MACE-MPA-0 (machine-learned potential) run on InScGaN3 (#8) finished: formation energy = -0.7 eV/atom
PBEsol run on Ba4SiGe3O12 (#1) finished: density = 4.950 g/cm³, mean distance to the nearest neighbour = 1.892 Å, lattice constant a = 4.576 Å, lattice constant b = 5.671 Å, lattice constant c = 12.76 Å, mean distance from Ge to its 4 nearest neighbours = 1.771 Å
PBE+D3(BJ) run on Bi2InSbS2Te4 (#6) finished: lattice constant a = 7.290 Å, lattice constant b = 4.175 Å, lattice constant c = 9.969 Å, density = 6.934 g/cm³, mean distance to the nearest neighbour = 2.881 Å, β of the conventional cell = 104.0 °
LDA run on InCl (Cmcm), (100) surface, 6.4 Å film finished: electron affinity = 3.6 eV
r2SCAN run on WMo3N4 (P-6m2), neutral N vacancy (next to 6 Mo), 32-atom cell finished: mean outward shift of the defect site's first shell of neighbours = -0.024 Å, largest shift of a host atom = 0.062 Å
PBE run on ilmenite KSbO3 finished: calculated band gap = 2.7 eV
LDA run on B2 PtAl (Pm-3m), (110) surface, 8.7 Å film finished: work function = 4.8 eV
PBEsol run on HfTiSi2 (#166), (11-20) facet, 7.6 Å slab finished: density of states within about 0.2 eV of the Fermi level = 0.828 states/eV per atom
PBE run on Al3As2Sb (#156), (11-20) facet, 6.3 Å slab finished: electron affinity = 5.0 eV
PBEsol run on CdZn2O3 (#186), V_Zn^{0} defect (site 2 of 2), simulation box of 36 atoms (remark: doubtful: the moment doesn't fit the electron count, so bands are partly filled on this k-mesh) finished: net spin moment of the cell = 0.882 μB, largest spin moment on one atom = 0.221 μB
PBE+rVV10L run on In3AlGa2Se6, sheet (remark: doubtful) finished: ionization energy = 6.0 eV
PBEsol run on Mo2WFe3Ge2 (#25) finished: calculated band gap = 0.0 eV